{"compound": "monoclinic MgCdHg4S6", "space_group": "#8", "method": "PBEsol", "mean atomic volume [Å^3/atom]": 24.9}
{"compound": "monoclinic MnGeO3", "system": "opposite spins on successive (001) layers", "method": "HSE06", "magnetic moment per atom [μ_B/atom]": 0.00}
{"compound": "K2Rb2TeSe", "space_group": "Imma", "method": "MACE-MPA-0 (machine-learned potential)", "Hill shear modulus [GPa]": 7.34, "polycrystalline Young's modulus (Hill) [GPa]": 18.54, "polycrystalline Poisson's ratio ν (Hill average)": 0.262, "polycrystalline longitudinal sound velocity [km/s]": 2.872, "transverse sound velocity vt of the polycrystalline aggregate [km/s]": 1.631, "θD from elastic constants [K]": 151.0}
{"compound": "triclinic BaAg2HfTeS2Se", "space_group": "#1", "method": "B3LYP", "computed minimum vertical band gap [eV]": 2.910}